Simulation summary

Formula, Space group, System, Functional, Remark, Result
(0001)-oriented Na3ScBr6 surface, "P-31c, #163", 12.9 Å thick layer, DFT-r2SCAN, -, calculated band gap 4.00 eV
FePt3, "P4/mmm, #123", "Ni dopant on a Fe site, 1 out of 8", DFT-r2SCAN, doubtful, substitution energy 0.92 eV
(101)-oriented Ca4Ga2N surface, "I4_1/amd, #141", 9.3 Å thick layer, HISS, doubtful: it includes the strain energy of another functional's geometry, surface energy 0.73 J/m2
SrSeO3, Pnma, "Sb substituting for Se, 25% Sb", DFT-HSE06, -, calculated gap between filled and empty levels 0.000 eV
Cd5HgS4Te2, "P1, #1", "neutral vacancy on the S sublattice (site 4 of 4), 24-atom simulation cell", HISS, -, calculated widest gap near the Fermi level 1.774 eV; calculated gap between filled and empty levels 1.774 eV
V3Te2, I4/mmm, "neutral Te vacancy, 25-atom cell, Te-rich", rVV10, -, defect formation energy 0.98 eV
Fe2Mn, "P-3m1, #164", -, MS0, -, net moment 1.65 μB/atom
(010)-oriented Cd5Se3Te2 surface, "R3m, #160", 4.4 Å thick layer, SOGGA, -, electron affinity 3.61 eV